the reaction CH3OH* → CH3* + OH* on Ru(10-15) precovered with 2.2 tmm per nm² (1.35 nm² cell, tmm: trimethylenemethane) was studied in harmonic transition-state theory on rev-vdW-DF2 (remark: this method missed its lab check on clean surfaces' barriers; the layer rearranges into a lower form than its reference; the layer has a lower arrangement that the search missed; counts from the reactant's rearranged layer; the search may have missed a lower arrangement of the layer), where its log10 of the forward rate coefficient in s⁻¹ at 200 °C equals -1.7, its log10 of the forward rate coefficient in s⁻¹ at 300 °C equals 0.7 and its log10 of the forward rate coefficient in s⁻¹ at 400 °C equals 2.5. the bond-breaking step that turns adsorbed Hf(NH₂)F into adsorbed Hf(NH)F plus hydrogen adatom on Hf/N-terminated HfN(100) was studied in harmonic transition-state theory on rev-vdW-DF2 (remark: this method missed its lab check on barriers; the barrier may be too low, as DFT didn't follow the whole path), where its log10 of the forward rate coefficient in s⁻¹ at 200 °C equals 5.2, its log10 of the forward rate coefficient in s⁻¹ at 300 °C equals 6.6, its log10 of the forward rate coefficient in s⁻¹ at 400 °C equals 7.5 and its log10 of the backward rate constant in site⁻¹ s⁻¹ at 300 °C and unit coverages equals 2.7. the elementary step SiH₃N(CH₃)₂* → SiH₂N(CH₃)₂* + H* on the Ni/Si-terminated NiSi(111) surface precovered by 1.9 acac nm⁻² (1.54 nm² cell, acac: acetylacetonate) was studied in harmonic transition-state theory on rev-vdW-DF2 (remark: this method missed its lab check on clean surfaces' barriers; an adsorbed state may be short-lived; the saddle has no imaginary mode on a rigid slab; may be too fast, as any rise to the separated fragments isn't counted), where its log10 of the forward rate coefficient in s⁻¹ at 200 °C equals 8.9, its log10 of the forward rate coefficient in s⁻¹ at 300 °C equals 9.5 and its log10 of the forward rate coefficient in s⁻¹ at 400 °C equals 9.9. the reaction Mo(NH3)Cl5* → Mo(NH2)Cl5* + H* on Mo/N-terminated β-Mo2N(001) was studied in harmonic transition-state theory on r2SCAN+rVV10//rev-vdW-DF2 (remark: the same calculation in rev-vdW-DF2 missed its lab check on barriers; may include the slab's own magnetism; the path may rise further; only an estimate, as no saddle converged), where its log10 of the forward rate coefficient in s⁻¹ at 200 °C equals 3.1, its log10 of the forward rate coefficient in s⁻¹ at 300 °C equals 4.8, its log10 of the forward rate coefficient in s⁻¹ at 400 °C equals 5.9 and its log10 of the backward rate constant in site⁻¹ s⁻¹ at 300 °C and unit coverages equals 6.0. Within harmonic transition-state theory on optB88-vdW//rev-vdW-DF2, the reaction Mo((CH3)3CN)2(N(CH3)2)2* → Mo((CH3)3CN)2(CH3NCH2)(N(CH3)2)* + H* on Mo(110) precovered with 4.6 CN per nm² (1.75 nm² cell) (remark: the same calculation in rev-vdW-DF2 missed its lab check on clean surfaces' barriers; the surface itself rearranges; the layer rearranges into a higher form than its reference, and a lower one may exist) is found to have a log10 of the forward rate coefficient in s⁻¹ at 200 °C of 7.7, a log10 of the forward rate coefficient in s⁻¹ at 300 °C of 8.7, a log10 of the forward rate coefficient in s⁻¹ at 400 °C of 9.4 and a log10 of the reactive sticking coefficient at 300 °C, neglecting site blocking by the layer of 0.0. the reaction SiH2I2* → SiH2I* + I* on Si-terminated C54-TiSi2(111) precovered with 3.9 (Cp) per nm² (simulation cell of 1.82 nm² in the surface plane) was studied in harmonic transition-state theory on r2SCAN+rVV10//rev-vdW-DF2 (remark: the same calculation in rev-vdW-DF2 missed its lab check on clean surfaces' barriers; an adsorbed state may be short-lived; it may split as it lands; the layer has a lower arrangement that the search missed; the barrier may be far too high, as the top wasn't joined to the reactant; no saddle, as the path falls straight to the products), where its log10 of the forward rate coefficient in s⁻¹ at 200 °C equals 3.3, its log10 of the forward rate coefficient in s⁻¹ at 300 °C equals 4.8 and its log10 of the forward rate coefficient in s⁻¹ at 400 °C equals 5.8. Within harmonic transition-state theory on optB88-vdW//rev-vdW-DF2, the transfer of one hydrogen atom from AlH(CH₃)₂* to the surface, leaving Al(CH₃)₂*, on I-modified Al₃Sc(111) (Al/Sc-terminated, 5.2 preadsorbed I/nm²) (simulation cell of 1.16 nm² in the surface plane) (remark: the same calculation in rev-vdW-DF2 missed its lab check on clean surfaces' barriers; an adsorbed state may be short-lived) is found to have a log10 of the forward rate coefficient in s⁻¹ at 200 °C of 11.7, a log10 of the forward rate coefficient in s⁻¹ at 300 °C of 11.9 and a log10 of the forward rate coefficient in s⁻¹ at 400 °C of 12.0. Ni(iPr-amd)2* → Ni(CH₃CH(CH₃)NC(CH₃)NC(CH₃)CH₃)(iPr-amd)* + H* on Al/Ni-terminated NiAl(110) in the presence of 1.8 preadsorbed CH₃CH(CH₂)CH₃ per nm² (1.64 nm² cell, iPr-amd: N,N'-diisopropylacetamidinate) was studied in harmonic transition-state theory on r2SCAN+rVV10//rev-vdW-DF2 (remark: the same calculation in rev-vdW-DF2 missed its lab check on clean surfaces' barriers; may be too fast, as any rise to the separated fragments isn't counted), where its log10 of the forward rate coefficient in s⁻¹ at 200 °C equals 2.4, its log10 of the forward rate coefficient in s⁻¹ at 300 °C equals 4.4 and its log10 of the forward rate coefficient in s⁻¹ at 400 °C equals 5.9. *Al(CH₃)₃Cl + *Cu → *Al(CH₃)₂Cl + *Cu(CH₃) on CuAl(001) (η2, Al/Cu-terminated, cell axes b < c < a) was studied in harmonic transition-state theory on rev-vdW-DF2 (remark: this method missed its lab check on barriers), where its 200 °C forward rate constant per site at unit coverages, log10(k/s⁻¹) equals 7.5, its 300 °C forward rate constant per site at unit coverages, log10(k/s⁻¹) equals 8.6, its 400 °C forward rate constant per site at unit coverages, log10(k/s⁻¹) equals 9.4 and its log10 of the backward rate constant in site⁻¹ s⁻¹ at 300 °C and unit coverages equals 2.0. Within harmonic transition-state theory on optB88-vdW//rev-vdW-DF2, the fragmentation of adsorbed Si₃H₈ into adsorbed SiH₃SiH₂SiH₂ and one hydrogen adatom on the Si-terminated (112) face of tetragonal WSi₂ with silicon predeposited at an areal density of 14.5 atoms/nm² (simulation cell of 1.24 nm² in the surface plane) (remark: the same calculation in rev-vdW-DF2 missed its lab check on clean surfaces' barriers; the surface itself rearranges; the layer rearranges into a lower form than its reference; an adsorbed state may be short-lived; the barrier may be far too high, as the path may not begin at the reactant's lowest pose; the search may have missed a lower arrangement of the layer) is found to have a log10 of the forward rate coefficient in s⁻¹ at 200 °C of 4.5, a log10 of the forward rate coefficient in s⁻¹ at 300 °C of 5.7 and a log10 of the forward rate coefficient in s⁻¹ at 400 °C of 6.6. Within harmonic transition-state theory on RPBE//rev-vdW-DF2, Pt(CH₂CHCH₂)₂(ads) → Pt(CH₂CHCH₂)(CH₂CHCH)(ads) + H(ads) on Si-terminated PtSi(011), axes b < a < c, at an Pt precoverage of 17.7 nm⁻² (simulation cell of 1.58 nm² in the surface plane) (remark: the surface itself rearranges; DFT didn't follow the whole path; may be too fast, as any rise to the separated fragments isn't counted) is found to have a log10 of the forward rate coefficient in s⁻¹ at 200 °C of -1.2, a log10 of the forward rate coefficient in s⁻¹ at 300 °C of 1.2 and a log10 of the forward rate coefficient in s⁻¹ at 400 °C of 2.9. Within harmonic transition-state theory on rev-vdW-DF2, Co(CO)₃(NO)(a) → Co(CO)₂(NO)(a) + CO(a), CoSi₂(110), Co/Si termination (remark: this method missed its lab check on barriers; a bond is so stretched that an adsorbate may be little more than its pieces; a ligand is bound by another atom than usual; the barrier may be far too high, as the path may not begin at the reactant's lowest pose; it probably has a faster way to split; the saddle is mainly another motion than the bond's breaking) is found to have a log10 of the forward rate coefficient in s⁻¹ at 200 °C of 7.1, a log10 of the forward rate coefficient in s⁻¹ at 300 °C of 8.2 and a log10 of the forward rate coefficient in s⁻¹ at 400 °C of 8.9. H atom transfer from adsorbed CH₃CC to the Al-terminated Ni₂Al₃(10-11) surface, leaving CH₂CC* was studied in harmonic transition-state theory on RPBE//rev-vdW-DF2, where its log10 of the forward rate coefficient in s⁻¹ at 200 °C equals 1.3, its log10 of the forward rate coefficient in s⁻¹ at 300 °C equals 3.2, its log10 of the forward rate coefficient in s⁻¹ at 400 °C equals 4.6 and its log10 of the backward rate constant in site⁻¹ s⁻¹ at 300 °C and unit coverages equals 3.5. the reaction Ir(EtCp)(chd)* → Ir(cyclo[C(CHCH3)CHCHCHCH])(chd)* + H* on Ir(211) precovered with 7.7 CO per nm² (1.82 nm² cell, chd: 1,3-cyclohexadiene) was studied in harmonic transition-state theory on rev-vdW-DF2 (remark: this method missed its lab check on clean surfaces' barriers; an adsorbate's ring lies on the surface, and has nearly left its metal; the barrier may be far too high, as the path may not begin at the reactant's lowest pose; may be too fast, as any rise to the separated fragments isn't counted), where its log10 of the forward rate coefficient in s⁻¹ at 200 °C equals -2.0, its log10 of the forward rate coefficient in s⁻¹ at 300 °C equals 0.6 and its log10 of the forward rate coefficient in s⁻¹ at 400 °C equals 2.3. Within harmonic transition-state theory on r2SCAN+rVV10//rev-vdW-DF2, the surface reaction SiH₂Cl₂* → SiHCl₂* + H* on the (110) face of CsCl-type RuSi with mixed Ru–Si termination and 16.5 preadsorbed Ru per nm² (simulation cell of 0.97 nm² in the surface plane) (remark: the same calculation in rev-vdW-DF2 missed its lab check on clean surfaces' barriers; the program warned about an electronic state; an adsorbed state may be short-lived; it may split as it lands; the surface itself rearranges; no saddle was found on the path; further bonds break past the saddle) is found to have a log10 of the forward rate coefficient in s⁻¹ at 200 °C of 12.2, a log10 of the forward rate coefficient in s⁻¹ at 300 °C of 12.6 and a log10 of the forward rate coefficient in s⁻¹ at 400 °C of 12.8. the reaction Cu(acac)* → Cu(CH3C(O)CHC(CH2)O)* + H* on Al/Cu-terminated θ-CuAl2(101) (acac: acetylacetonate) was studied in harmonic transition-state theory on optB88-vdW//rev-vdW-DF2 (remark: the same calculation in rev-vdW-DF2 missed its lab check on barriers), where its log10 of the forward rate coefficient in s⁻¹ at 200 °C equals 1.2, its log10 of the forward rate coefficient in s⁻¹ at 300 °C equals 3.0 and its log10 of the forward rate coefficient in s⁻¹ at 400 °C equals 4.3. Within harmonic transition-state theory on r2SCAN+rVV10//rev-vdW-DF2, the reaction Al(CH3)* → Al* + CH3* on Al-terminated Al3Ta(110) precovered with 9.3 C per nm² (1.4 nm² cell) (remark: the same calculation in rev-vdW-DF2 missed its lab check on clean surfaces' barriers; the surface itself rearranges; the layer rearranges into a lower form than its reference; the layer has a lower arrangement that the search missed; counts from the reactant's rearranged layer; the top may be too high, as its layer is in a higher form than the reactant's; the search may have missed a lower arrangement of the layer; may include a further rebuilding of the surface) is found to have a log10 of the forward rate coefficient in s⁻¹ at 200 °C of 13.0, a log10 of the forward rate coefficient in s⁻¹ at 300 °C of 13.1 and a log10 of the forward rate coefficient in s⁻¹ at 400 °C of 13.1. the reaction W(cyclo[CCHCHCHCH])(Cp)* → W(Cp)* + cyclo[CCHCHCHCH]* on W(110) was studied in harmonic transition-state theory on r2SCAN+rVV10//rev-vdW-DF2 (remark: the same calculation in rev-vdW-DF2 missed its lab check on barriers; an adsorbate's ring lies on the surface, and has nearly left its metal), where its log10 of the forward rate coefficient in s⁻¹ at 200 °C equals 2.1, its log10 of the forward rate coefficient in s⁻¹ at 300 °C equals 4.0 and its log10 of the forward rate coefficient in s⁻¹ at 400 °C equals 5.4. Within harmonic transition-state theory on r2SCAN+rVV10//rev-vdW-DF2, the reaction cyclo[C(CH3)(SiH2)CHCHCHCH]* → (MeCp)* + SiH2* on Si-terminated HfSi(210) (axes b < c < a) (remark: the same calculation in rev-vdW-DF2 missed its lab check on barriers) is found to have a log10 of the forward rate coefficient in s⁻¹ at 200 °C of 9.8, a log10 of the forward rate coefficient in s⁻¹ at 300 °C of 10.6, a log10 of the forward rate coefficient in s⁻¹ at 400 °C of 11.2 and a log10 of the backward rate constant in site⁻¹ s⁻¹ at 300 °C and unit coverages of 2.6. Al(C₂H₅)Br₂* dissociation to Al(C₂H₅)Br* + Br* on the (110) face of Al-terminated D0₂₃ (ZrAl3-type) ZrAl₃ was studied in harmonic transition-state theory on r2SCAN+rVV10//rev-vdW-DF2 (remark: the same calculation in rev-vdW-DF2 missed its lab check on barriers), where its log10 of the forward rate coefficient in s⁻¹ at 200 °C equals 12.0, its log10 of the forward rate coefficient in s⁻¹ at 300 °C equals 12.1, its log10 of the forward rate coefficient in s⁻¹ at 400 °C equals 12.1, its log10 of the backward rate constant in site⁻¹ s⁻¹ at 300 °C and unit coverages equals 10.8 and its log10 of the reactive sticking coefficient at 300 °C equals 0.0. the reaction Rh(hfac)(CO)2* → Rh(hfac)(CO)* + CO* on Rh(100) (hfac: hexafluoroacetylacetonate) was studied in harmonic transition-state theory on RPBE//rev-vdW-DF2, where its log10 of the forward rate coefficient in s⁻¹ at 200 °C equals 10.9, its log10 of the forward rate coefficient in s⁻¹ at 300 °C equals 11.3, its log10 of the forward rate coefficient in s⁻¹ at 400 °C equals 11.5, its log10 of the backward rate constant in site⁻¹ s⁻¹ at 300 °C and unit coverages equals 8.7 and its log10 of the reactive sticking coefficient at 300 °C equals 0.0. the reaction AlH3(N(CH3)3)* → AlH2(N(CH3)3)* + H* on Al-terminated Al3Ti(110) precovered with 10.0 Cl per nm² (1.4 nm² cell) was studied in harmonic transition-state theory on r2SCAN+rVV10//rev-vdW-DF2 (remark: the same calculation in rev-vdW-DF2 missed its lab check on clean surfaces' barriers; the surface itself rearranges; an adsorbed state may be short-lived; it may split as it lands; the layer has a lower arrangement that the search missed; the layer rearranges into a higher form than its reference, and a lower one may exist; may include a further rebuilding of the surface; no saddle, and the path may rise further; may be too fast, as any rise to the separated fragments isn't counted), where its log10 of the forward rate coefficient in s⁻¹ at 200 °C equals 4.3, its log10 of the forward rate coefficient in s⁻¹ at 300 °C equals 5.8 and its log10 of the forward rate coefficient in s⁻¹ at 400 °C equals 6.9. Within harmonic transition-state theory on rev-vdW-DF2, the reaction Ru(cyclo[CCHCHCHCHCH])(chd)* → Ru(chd)* + cyclo[CCHCHCHCHCH]* on Al/Ru-terminated RuAl(110) (chd: 1,3-cyclohexadiene) (remark: this method missed its lab check on barriers; an adsorbate's ring lies on the surface, and has nearly left its metal) is found to have a log10 of the forward rate coefficient in s⁻¹ at 200 °C of -0.7, a log10 of the forward rate coefficient in s⁻¹ at 300 °C of 1.6 and a log10 of the forward rate coefficient in s⁻¹ at 400 °C of 3.3. the reaction Co(acac)2* → Co(CH3C(O)CHC(CH2)O)(acac)* + H* on Al/Co-terminated CoAl(110) (acac: acetylacetonate) was studied in harmonic transition-state theory on rev-vdW-DF2 (remark: this method missed its lab check on barriers; the program warned about an electronic state), where its log10 of the forward rate coefficient in s⁻¹ at 200 °C equals 8.5, its log10 of the forward rate coefficient in s⁻¹ at 300 °C equals 9.3 and its log10 of the forward rate coefficient in s⁻¹ at 400 °C equals 9.9.